formula & space group & case & functional & remark & formation energy [eV] \\
\hline
matlockite-type CaClF & - & neutral chlorine monovacancy (VCl), 48-atom cell, from the pure elements & DFT-HSE06 & - & 4.6 \\
tetragonal C2Hf3N2Zr & P4mm & neutral hafnium monovacancy (VHf) (site 1 of 3), 32-atom cell, from the pure elements & SCAN & doubtful: it includes the strain energy of another functional's geometry & 7.0 \\
tetragonal Mo4Ta & I4/mmm & neutral tantalum monovacancy (VTa), 25-atom cell, Ta-rich & SOGGA & doubtful: it includes the strain energy of another functional's geometry & 5.0 \\
trigonal Al9CuMo2 & P312 & neutral copper on the molybdenum site (CuMo) (next to 12 Al), 36-atom cell, from the pure elements & DFT-PBEsol & - & 1.4 \\
Ta2VO6 & P-31m & neutral H interstitial, 27-atom cell, from the pure elements & WC & doubtful: it includes the strain energy of another functional's geometry & 0.5 \\
trigonal Hf3PtSe8 & P-3m1 & neutral platinum on the selenium site (PtSe) (site 4 of 4), 48-atom cell, from the pure elements & PET-OMat-S+D3(BJ) (machine-learned potential) & - & 1.8 \\
rhombohedral PtRu & R-3m & neutral ruthenium monovacancy (VRu), 32-atom cell, Pt-rich & OFR2 & doubtful: it includes the strain energy of another functional's geometry & 1.5 \\
tetragonal disilicon carbide & I-4m2 & neutral silicon monovacancy (VSi) (next to 2 C), 54-atom cell, Si-rich & DFT-HSE06 & doubtful: it includes the strain energy of another functional's geometry & 0.3 \\
CaFe2SiP & I4mm & neutral Si vacancy, 25-atom cell, from the pure elements & MS1 & doubtful: it includes the strain energy of another functional's geometry & 1.2 \\
VZrCN & R-3m & neutral C vacancy, 32-atom cell, from the pure elements & r2SCAN+SOC & - & 0.7 \\
Yb4Os7Ge6 & Im-3m & neutral B interstitial, 34-atom cell, from the pure elements & r2SCAN+SOC & doubtful: it includes the strain energy of another functional's geometry & 1.1 \\
monoclinic Cd3S2Te & Cm & neutral tellurium monovacancy (VTe) (site 2 of 2), 36-atom cell, from the pure elements & DFT-r2SCAN & - & 2.4 \\
cubic CuMgPtSc & F-43m & neutral copper monovacancy (VCu), 32-atom cell, from the pure elements & PET-MAD-S 1.6 (machine-learned potential) & - & 0.2 \\
orthorhombic Cd3O8Sn2Zn & Imm2 & neutral zinc on the cadmium site (ZnCd) (4-fold site), 28-atom cell, from the pure elements & vdW-DF2 & doubtful: it includes the strain energy of another functional's geometry & -1.2 \\
triclinic Hf2Mo3N6Ti & P1 & neutral hafnium monovacancy (VHf) (site 2 of 2), 36-atom cell, from the pure elements & DFT-HSE06 & doubtful: it includes the strain energy of another functional's geometry & 4.3 \\
cubic AlNbTiW & F-43m & neutral tungsten on the titanium site (WTi), 32-atom cell, from the pure elements & r2SCAN-L & doubtful: it includes the strain energy of another functional's geometry & 1.3 \\
cubic CaSnZn & F-43m & neutral calcium on the tin site (CaSn), 24-atom cell, from the pure elements & r2SCAN+SOC & - & 2.7 \\
hexagonal C2GeInSc4 & P-6m2 & neutral germanium on the carbon site (GeC), 32-atom cell, from the pure elements & DFT (LDA) & doubtful: it includes the strain energy of another functional's geometry & 1.5 \\
Y4O & Pm-3m & neutral Y vacancy (14-fold site), 35-atom cell, Y-rich & DFT-HSE06 & doubtful: it includes the strain energy of another functional's geometry & 1.2 \\
monoclinic CaMg8Rh4 & C2/m & neutral interstitial rhodium (Rh_i), 26-atom cell, from the pure elements & DFT-PBEsol & - & 0.2 \\
tetragonal Ag2Ba2Sr & P4/mbm & neutral strontium on the silver site (SrAg), 30-atom cell, from the pure elements & DFT-r2SCAN & - & 1.8 \\
Ag3Cu & P4/nmm & neutral Cu vacancy, 32-atom cell, Cu-rich & DFT-r2SCAN & - & 0.6 \\
orthorhombic GeSi2Ti5 & Ama2 & neutral germanium monovacancy (VGe), 32-atom cell, from the pure elements & DFT-HSE06 & doubtful: it includes the strain energy of another functional's geometry & 4.3 \\
trigonal Cd2Mg3Se6Zn & P3m1 & neutral magnesium monovacancy (VMg) (site 1 of 3), 48-atom cell, from the pure elements & DFT-HSE06 & doubtful: it includes the strain energy of another functional's geometry & 5.6 \\